Au8Ga3Sn2 [C2/m], (100) surface, 20.0 Å film by BEEF-vdW → mean density of states in a window of roughly ±0.2 eV centred on E_F 0.373 states/eV per atom
Ti₃Ga [Pm3̄m], (111) slab, 9.2 Å film by DFT (r2SCAN) → mean density of states in a window of roughly ±0.2 eV centred on E_F 1.315 states/eV per atom
Ca₃Au₄Ge₂ [C2/m], (110) slab, 8.2 Å film by r2SCAN+SOC → mean density of states in a window of roughly ±0.2 eV centred on E_F 0.358 states/eV per atom
Ti8Ta [I4/mmm] by r2SCAN+D3(BJ)-ATM → mean density of states in a window of roughly ±0.2 eV centred on E_F 1.471 states/eV per atom